Simulation summary

As measured, Sb2Te3 (R-3m) has a density of 6.5 g/cm³ (300 K) and a cohesive energy of 2.53 eV per atom (heats of formation). orthorhombic antimony tritelluride in Pnma was studied in r2SCAN+rVV10, where its density equals 6.18 g/cm³, its energy above competing phases equals 29 meV/atom and its cohesive energy equals 2.72 eV/atom.
tetragonal BaZnPF in P4/nmm was studied in HSE06, where its calculated band gap equals 1.2 eV.
Within r2SCAN, the (013) facet of orthorhombic Tb₂Al in Pnma is found to have a surface energy of 1.1 J/m².
The (112̄0) facet of rhombohedral MoAl₅ in R3̄c was studied in r2SCAN, where its work function equals 4.2 eV.
trigonal CdGeTeO₆ in P312 was studied in r2SCAN, where its shear modulus equals 60 GPa and its Young's modulus equals 158 GPa.
Within vdW-DF-cx, tetragonal hafnium diantimonide in P4/nmm is found to have a formation energy of -0.4 eV per atom.
Within r2SCAN, tetragonal Ba₃LaTl₄ in P4/mmm is found to have a magnetic moment of 0.0 μB per atom.
Within r2SCAN+rVV10, Nd3Cu4Sn4 in Immm (remark: 4f moments left out) is found to have a magnetic moment of 0.0 μB per atom.